Calculated properties

Si-O bond breaking in the Al silicate model anion SiF3-OAl(OH)3⁻ by HF in aqueous solution, microsolvated by 3 extra waters, 1 mol/L etchant, associative route; PBE0-D3(BJ)/SMD//B3LYP-D4 (remark: this method missed its lab check; in ωB97M-V/SMD it lies below a neighboring minimum, so is no barrier from that side; includes the metal's uptake of water; the metal may hold too few waters; forms with a further bridge, which can be much lower, were left out); ΔG(TS4) vs. separated reactants (H transfer, 25 °C): -5.6 kJ/mol
H3PO4-assisted hydrolysis of the Si–N bond in the silicon nitride cluster model Si(NH2)3-N(SiH3)2 in aqueous solution, microsolvated by 3 extra waters, 1 mol/L etchant, associative route; ωB97M-V/SMD//B3LYP-D4 (remark: this method missed its lab check); Gibbs free energy of TS4 (Si–O bond formation) relative to the separated reactants at 25 °C: -6.1 kJ/mol; ΔG_IM4 relative to the sum of the isolated reactants (adduct, T = 25 °C): -42.2 kJ/mol; Gibbs free energy of the fifth intermediate (adduct) relative to the separated reactants at 25 °C: -81.8 kJ/mol; Gibbs energy of the sixth transition state relative to the separated reactants, H transfer, 25 °C: -42.0 kJ/mol; free-energy change for forming the sixth intermediate (adduct) from the separated reactants at 25 °C: -48.3 kJ/mol; Gibbs free energy of TS7 relative to separated reactants (Si–N cleavage, 25 °C): -19.4 kJ/mol
the aqueous cleavage of the Si-N bond of SiF3-NHSiF3 (a cluster model of silicon nitride) by water (helped by H3PO4), 3 further explicit waters, etchant at 1 mol/L, associative path; PBE0-D3(BJ)/SMD//B3LYP-D4 (remark: this method missed its lab check; in ωB97M-V/SMD it lies below a neighboring minimum, so is no barrier from that side); ΔG(TS4) vs. separated reactants (H transfer, 25 °C): -11.9 kJ/mol
Si–N bond cleavage in SiF3-NHCH3 (a cluster model of SiCN) by OH⁻ in aqueous solution, microsolvated by 3 extra waters, 1 mol/L etchant, associative route; ωB97M-V/SMD//B3LYP-D4 (remark: this method missed its lab check); G_rel of the 4th TS (Si–N bond-breaking step, 25 °C, separated reactants as reference): -58.7 kJ/mol; Gibbs free energy of the product complex relative to the separated reactants at 25 °C: -109.3 kJ/mol
Al-As bond breaking by H3PO4(aq) in AlAs modeled as an Al(OH)2(H2O)-AsH2 cluster, pathway with the entering group first bound to the metal, at 1 M etchant with 3 more explicit waters; ωB97M-V/C-PCM//B3LYP-D4 (remark: this method missed its lab check; in ωB97M-V/SMD it lies below a neighboring minimum, so is no barrier from that side; includes the metal's uptake of water; the metal may hold too few waters); G_rel of the 4th TS (Al–As bond-breaking step, 25 °C, separated reactants as reference): -67.8 kJ/mol
water attack on the Si-O bond of SiF3-OH, assisted by H3PO4, in aqueous solution, microsolvated by 3 extra waters, 1 mol/L etchant, associative route; PBE0-D3(BJ)/SMD//B3LYP-D4 (remark: this method missed its lab check); G_rel of the 4th TS (Si–O bond-breaking step, 25 °C, separated reactants as reference): 29.5 kJ/mol; Gibbs free energy of the product complex relative to the separated reactants at 25 °C: 3.3 kJ/mol
aqueous cleavage of the Si-O bond of SiF-O at a corner of the prism Si6O9, on the edge between its two triangles, whose other corners bear H (a cluster model of SiO2) by acid hydrolysis with H3O⁺, microsolvated by 3 extra waters, 1 mol/L etchant, associative route; PBE0-D3(BJ)/SMD//B3LYP-D4 (remark: this method missed its lab check; a structure keeps a stray imaginary mode; probably too high, as the hydronium must stay beside the bond); G_rel of the 4th TS (Si–O bond-breaking step, 25 °C, separated reactants as reference): 110.6 kJ/mol
NH3-assisted hydrolysis of the Si–N bond in the silicon nitride cluster model Si(NH2)F2-NHSiH3 in aqueous solution, microsolvated by 3 extra waters, 1 mol/L etchant, associative route; LC-ωPBE-D3(BJ)/SMD//B3LYP-D4 (remark: this method missed its lab check; in ωB97M-V/SMD it lies below a neighboring minimum, so is no barrier from that side); ΔG(TS4) vs. separated reactants (H transfer, 25 °C): -8.9 kJ/mol; free energy of the fifth transition state (hydrogen transfer) with respect to the isolated reactants at 25 °C: -14.2 kJ/mol
aqueous reaction of H3PO4 with Si(NH2)2(OH)–NHSiH3 (a molecular model of silicon nitride) to cleave the Si–N linkage, etchant at 1 mol/L, no additional explicit waters, associative path; DLPNO-CCSD(T)/CBS//B3LYP-D4 plus ωB97M-V/SMD solvation (remark: this method missed its lab check); G_rel of the 4th TS (Si–N bond-breaking step, 25 °C, separated reactants as reference): -28.3 kJ/mol; Gibbs free energy of the product complex relative to the separated reactants at 25 °C: -63.0 kJ/mol
aqueous-phase rupture of the Ge–N linkage in GeF3-NH2, a molecular model of surface-oxidised germanium nitride, by HF together with H3O⁺, 3 additional explicit water molecules, 1 M preassociated etchant, associative pathway; ωB97M-V/C-PCM//B3LYP-D4 (remark: this method missed its lab check); ΔG(separated reactants → TS4) at 25 °C (H transfer with Ge–N bond breaking): 19.4 kJ/mol; Gibbs free energy of the product complex relative to the separated reactants at 25 °C: -124.4 kJ/mol
Si-N bond breaking by H3PO4(aq) in SiCN modeled as a SiF3-NHCH3 cluster, microsolvated by 3 extra waters, 1 mol/L etchant, associative route; ωB97M-V/SMD//B3LYP-D4 (remark: this method missed its lab check; in ωB97M-V/SMD it lies below a neighboring minimum, so is no barrier from that side); ΔG(TS4) vs. separated reactants (H transfer, 25 °C): -62.6 kJ/mol
aqueous cleavage of the Ge-O bond of Ge(OH)3-OSiH3 (a cluster model of SiGe's oxide) by oxalic acid, microsolvated by 3 extra waters, 1 mol/L etchant, associative route; ωB97M-V/SMD//B3LYP-D4 (remark: this method missed its lab check; in ωB97M-V/SMD it lies below a neighboring minimum, so is no barrier from that side); ΔG(TS4) vs. separated reactants (H transfer, 25 °C): 4.9 kJ/mol; Gibbs energy of the sixth transition state relative to the separated reactants, H transfer, 25 °C: 28.5 kJ/mol
rupture of the Ge–N bond of GeF3-NH2 (a molecular model of the oxidised surface of germanium nitride) by the OH⁻ anion in water, microsolvated by 3 extra waters, 1 mol/L etchant, associative route; PBE0-D3(BJ)/SMD//B3LYP-D4 (remark: this method missed its lab check); G_rel of the 4th TS (Ge–N bond-breaking step, 25 °C, separated reactants as reference): -77.5 kJ/mol; Gibbs free energy of the product complex relative to the separated reactants at 25 °C: -107.9 kJ/mol
the aqueous cleavage of the Ge-N bond of GeF3-NHGe(OH)3 (a cluster model of the oxidised surface of a nitride of Ge) by H2O2 (keeping its O-O bond), 3 further explicit waters, etchant at 1 mol/L, associative path; LC-ωPBE-D3(BJ)/SMD//B3LYP-D4 (remark: this method missed its lab check); G(TS4) − G(separated reactants), Ge-O forms, H transfer, 25 °C: -3.9 kJ/mol; ΔG_IM4 relative to the sum of the isolated reactants (adduct, T = 25 °C): -36.1 kJ/mol; Gibbs free energy of the fifth intermediate (adduct) relative to the separated reactants at 25 °C: -38.3 kJ/mol; Gibbs free energy of the product complex relative to the separated reactants at 25 °C: -31.8 kJ/mol
Hf–O bond cleavage by H3PO4 in the hafnium silicate cluster model HfF3-OSi(OH)3 in aqueous solution, pathway with the entering group first bound to the metal, at 1 M etchant with 3 more explicit waters; r2SCAN-D4/SMD//B3LYP-D4 (remark: this method missed its lab check; includes the metal's uptake of water; the metal may hold too few waters; forms with a further bridge, which can be much lower, were left out); G_rel of the 4th TS (Hf–O bond-breaking step, 25 °C, separated reactants as reference): -62.8 kJ/mol
acid-mediated (H3O⁺) hydrolytic rupture of the Ge–O bond in the oxidized-SiGe model compound GeF3-OSiH3 in water, microsolvated by 3 extra waters, 1 mol/L etchant, associative route; r2SCAN-D4/SMD//B3LYP-D4 (remark: this method missed its lab check; in ωB97M-V/SMD it lies below a neighboring minimum, so is no barrier from that side); ΔG(TS4) vs. separated reactants (H transfer, 25 °C): -13.8 kJ/mol